First-principles data

We ran DFT-r2SCAN on AgRhTe4 [P21/c] (slab: large) and found that its DFT-r2SCAN adsorption energy of atomic oxygen is 1.84 eV.
We ran DFT-r2SCAN on a (001) slab of PdTa [P4/nmm] and found that its DFT-r2SCAN adsorption energy of atomic oxygen is -0.70 eV.
We ran DFT-r2SCAN on a (301) slab of Fe5Ni4 [I4/mmm] and found that its DFT-r2SCAN adsorption energy of atomic oxygen is -0.946 eV.
We ran DFT-r2SCAN on the (10-1) surface of Mo2S3 [P21/m] and found that its DFT-r2SCAN adsorption energy of atomic oxygen is 0.86 eV, its E_ads of OH (r2SCAN) is -0.15 eV and its r2SCAN adsorption energy of O relative to that of OH is 1.02 eV.
We ran DFT-r2SCAN on the (001) surface of TiNb4C4 [I4/m] and found that its DFT-r2SCAN adsorption energy of atomic oxygen is -2.459 eV.
We ran DFT-r2SCAN on a (001) slab of Hf4N4Ta [I4/m] and found that its DFT-r2SCAN adsorption energy of atomic oxygen is -2.394 eV.
When the (001) surface of Fe7PtN2 [P4/mmm] (slab: large) is calculated with DFT-r2SCAN, the DFT-r2SCAN adsorption energy of atomic oxygen is -0.185 eV.
We ran DFT-r2SCAN on a (211) slab of CoFeZr [Imma] and found that its DFT-r2SCAN adsorption energy of atomic oxygen is -3.101 eV.